1. GaGeSe (space group R-3m), sheet, 1 layer: rVV10 calculated smallest direct gap 0.326 eV
2. CsK2Sb (space group Fm-3m), (110) surface, 12.1 Å film: DFT (LDA) electron affinity 2.44 eV; vs experiment: CsK2Sb (Fm-3m): electron affinity = 1.1 eV
3. orthorhombic Ac2Cu2O2SSe (space group Imma, no. 74): MACE-MPA-0 (machine-learned potential) transverse speed of sound in a polycrystal 1.885 km/s, elastic Debye temperature 234.1 K
4. monoclinic BiIn3Se6 (space group P2_1/m, no. 11): r²SCAN+rVV10 calculated smallest direct gap 1.391 eV
5. ZnHfN2 (space group P3m1), (11-20) surface, 8.1 Å film: DFT-HSE06 ionization energy 4.88 eV
6. monoclinic CoNi2Se4 (space group C2/m, no. 12): r²SCAN+SOC density of states within about 0.2 eV of the Fermi level 0.578 states/eV per atom
7. MgZnSiO4 (space group Cm): WC (remark: doubtful) hole mass (harmonic mean over directions) 3.344 m_e
8. monoclinic Ni3Se4Te2 (space group C2/m, no. 12): r²SCAN+rVV10 density of states within about 0.2 eV of the Fermi level 0.548 states/eV per atom